Simulation summary

Crystal & System & Method & Remark & Molecular adsorption energy (negative if bound) [eV] \\
\hline
a-SiO$_2$ (4.1 OH/nm²) & Mo(CO)6 adsorbed on a full inhibitor layer of HCOOH (bound by HCOOH + OH* → CHO2* + H2O; 4.1 per nm²), simulation cell cross-section 1.45 nm² & ωB97M-V//r2SCAN+rVV10 & not checked against measurements; one patch of a glass that a learned potential made; the slab has a lower form & -0.58 \\
W(110) (clean surface) & tricarbonyl(trimethylenemethane)ruthenium adsorbed on a full inhibitor layer of butanal (bound by butanal → C4H7O* + ½ H2; 4.0 per nm²), simulation cell cross-section 1.48 nm² & rev-vdW-DF2//r2SCAN+rVV10 & not checked against measurements & -0.32 \\
bare Ru(0001) & tetrakis(dimethylamido)hafnium adsorbed on a full inhibitor layer of HCOOH (bound by HCOOH → CHO2* + ½ H2; 7.6 per nm²), 1.57 nm² cell & rev-vdW-DF2//r2SCAN+rVV10 & not checked against measurements & -0.80 \\
a-Al$_2$O$_3$ (7.2 OH/nm²) & H2O adsorbed on a full inhibitor layer of ethanol (bound by EtOH + OH* → C2H5O* + H2O; 5.4 per nm²), simulation cell cross-section 1.11 nm² & rev-vdW-DF2//r2SCAN+rVV10 & r2SCAN+rVV10 missed its lab check on layers' densities and losses; one patch of a glass that a learned potential made; the reference surface relaxed to a lower form; the slab has a lower form & -0.76 \\
a-HfO$_2$ (6.7 OH/nm²) & MoO2Cl2 adsorbed on a full inhibitor layer of aniline (bound by aniline + OH* → C6H6N* + H2O; 4.2 per nm²), simulation cell cross-section 1.19 nm² & r2SCAN+rVV10 & not checked against measurements; one patch of a glass that a learned potential made & -0.51 \\
amorphous Si$_3$N$_4$ film surface with NH$_2$ and NH site densities of 4.3 and 4.3 nm⁻², respectively & tetraisopropoxohafnium adsorbed on a full inhibitor layer of acetylacetone (enol) (bound by Hacac + NH2* → C5H7O2* + NH3; 3.4 per nm²), less one molecule per cell,, simulation cell cross-section 1.16 nm² & r2SCAN+rVV10 & not checked against measurements; crowded by its periodic images; one patch of a glass that a learned potential made; the slab has a lower form & -1.33 \\